DFT results

* Ca2Ge7O16 (P-4b2), aluminum dopant on a germanium site, Wyckoff site 4g, x = 0.37, y = 0.87, z = 0, growth conditions minimizing the defect's E_form: r²SCAN with HSE06 band edges defect formation enthalpy with the Fermi energy at midgap 0.95 eV
* NiAs-type BiRh, neutral bismuth vacancy, under bismuth-rich conditions: r2SCAN (remark: ends as Rh on Bi's site, 4.9 Å from a vacancy of Rh) net magnetic moment change Δμ 0.0 Bohr magnetons
* Pnma Ni2Ge(100) on I-42d SiO2(110): r²SCAN+rVV10 (remark: this method failed a lab check: work of separation) work of separation W_sep 0.30 J m-2
* IrPd2Ga8 intermetallic (C2/m): r2SCAN electric field gradient (EFG) Vzz at iridium nuclei 3.98 ×10²¹ V/m², EFG asymmetry parameter η at the Ir site 0.65, magnitude of CQ(Ir) 78.5 MHz, highest NQR transition frequency for Ir 42.0 MHz, EFG asymmetry parameter η at the Pd site 0.09
* calcium lanthanum nitride Ca2La3N4 (C2/m): r2SCAN formation energy per atom -1.3 eV/atom
* rhombohedral GeSb2Te4(0001) on a trigonal SiO2(10-10) substrate: r²SCAN+rVV10 work of separation W_sep 0.20 J m-2, shortest distance across the interface 3.38 Å, potential step due to the interface dipole -0.01 eV
* cadmium oxide (Fm-3m), neodymium dopant on a cadmium site, Δμ at the growth limit of lowest defect ΔHf: r²SCAN with HSE06 band edges (remark: further charges may be stable; Its formation energy is below zero at every Fermi level, so either the crystal takes up this defect in bulk, or a competing phase that would limit it isn't listed) ΔEf(q = 0) with the Fermi energy at the VBM -0.77 eV
* europium ytterbium nitride Eu2YbN2 (P-3m1): r²SCAN+rVV10 total density of states (TDOS) at EF 1.27 per eV per atom, Sommerfeld constant without mass enhancement 15.00 mJ/(mol K²)